Calculated properties

With rev-vdW-DF2, we obtain for Co_5 cluster on the hydroxylated (-111) surface of monoclinic HfO2 with 2.3 nm⁻² terminal OH and 2.3 nm⁻² bridging OH (lowest total energy among the structures sampled, no cluster-surface reaction) (remark: the same calculation in r2SCAN+rVV10 missed its lab check; rests on an intact structure that is metastable against reacting with the surface) a fragmentation energy into adsorbed clusters of 3 and 2 atoms of 1.77 eV.
With DFT-PBEsol, we obtain for a 5-atom Nb cluster on bare β-Mo2N(001) (lowest form found, unreacted with the surface) (remark: the same calculation in r2SCAN+rVV10 missed its lab check; rests on an intact structure that is metastable against reacting with the surface) a fragmentation energy into adsorbed clusters of 3 and 2 atoms of 1.79 eV.